Simulation summary

With r2SCAN with HSE06 band edges, we obtain for La on Zn's site in La3ZnAlS7 (P63) a donor level (1+/0) above Ev of 2.67 eV, a donor level (1+/0) below Ec of 0.64 eV, an acceptor level (0/1−) above Ev of 2.74 eV, an acceptor level (0/1−) below Ec of 0.57 eV, a double acceptor level (1−/2−) above Ev of 3.28 eV and a double acceptor level (1−/2−) below Ec of 0.03 eV.
With r2SCAN with HSE06 band edges, we obtain for a palladium self-interstitial (Pd(i)) in tetragonal La2O5Pd2 (P42/m) (remark: further charges may be stable) a double donor level (2+/1+) above Ev of 1.17 eV, a double donor level (2+/1+) below Ec of 1.71 eV, a donor level (1+/0) above Ev of 1.75 eV and a donor level (1+/0) below Ec of 1.12 eV.
With HSE, we obtain for Ge on P's site in Ba3Si4P6 (P21/m) (site 2e at 0.1 0.25 0.41) an acceptor level (0/1−) above Ev of 0.69 eV and an acceptor level (0/1−) below Ec of 0.39 eV.
Calculations on a neutral Zn vacancy in Zn2SeS (R3m) (site 3a at 0 0 0, Zn-rich) with r²SCAN yield a formation energy before relaxation of 4.02 eV.